Computed values

Within RPBE, a (110) slab of Mo2ReSi6 in I4/mmm is found to have a DFT (RPBE) adsorption energy for C* of 1.74 eV, a DFT (RPBE) adsorption energy for O* of -0.50 eV and a ΔE_C* − ΔE_O* (RPBE) of 2.24 eV.